Compound, Symmetry, System, Method, Remark, Result
NaLuRuH6, F-43m, "neutral Na vacancy, 36-atom cell", GGA-PBEsol, -, net spin magnetisation per cell 1 Bohr magnetons; maximum local spin moment 0.194 Bohr magnetons
ordered Sc₄AsSe₂.₅S₀.₅, No. 71, -, PET-OMAD-S (machine-learned potential), -, B0 93 GPa
HfSi₂Ta₂, No. 127, "neutral vacant silicon site (Vac_Si), supercell size: 40 atoms, reference: pure elements", r²SCAN, -, formation energy E_f 2.66 eV
AlGa₂Sb₃, No. 9, "antimony-site phosphorus (P_Sb) (site 1 of 3), with 16.7% phosphorus", r²SCAN, -, unit-cell edge length a 7.384 angstrom; unit cell dimension b 12.79 angstrom; c-axis lattice parameter 7.382 angstrom; avg. dopant–NN distance (4 neighbors) 2.417 angstrom; volume change per atom -5.778 %
GaIrRuV, No. 216, "(110) surface, 6.4 Å thin film", BEEF-vdW, -, workfunction 4.89 eV
CrIr, No. 187, "(112̄0) surface, 4.0 Å thin film", r²SCAN, "doubtful: the cells may be in different spin or electronic states, so their differences needn't come from the stated change", average DOS within approximately ±0.2 eV of the Fermi level 0.920 states/eV per atom
Te₄V, -, "vanadium-site manganese (Mn_V) in a sheet, 1 out of 4", r²SCAN, -, unit-cell edge length a 6.308 angstrom; thickness excluding van der Waals radii 3.447 angstrom; avg. dopant–NN distance (8 neighbors) 3.003 angstrom; relative variation of the area per atom 0.258 %
AuAg, Pmma, "(001) surface, 15.0 Å film", DFT-LDA, doubtful: it includes the strain energy of another functional's geometry, surface energy σ 1.22 J/m2
GeTh₂, -, "(101) thin film, thickness of about 12 Å, with substitution of the outermost Ge by Zn", SG4, -, average DOS within approximately ±0.2 eV of the Fermi level 1.165 states/eV per atom
AlBiO₃, No. 99, "aluminum-site mercury (Hg_Al), 1 out of 8", optB86b-vdW, doubtful, net spin magnetisation per cell 0.017 Bohr magnetons; maximum local spin moment 0.001 Bohr magnetons
MgCu5Ga2, P4/mmm, "neutral O interstitial, 32-atom cell, from the pure elements", HSE, doubtful: it includes the strain energy of another functional's geometry, formation energy E_f -1.15 eV
Bi₃SbTe₆, No. 11, "bismuth-site tin (Sn_Bi) (site 2 of 3), 1 out of 12", HSE, doubtful: it includes the strain energy of another functional's geometry, substitution energy 0.45 eV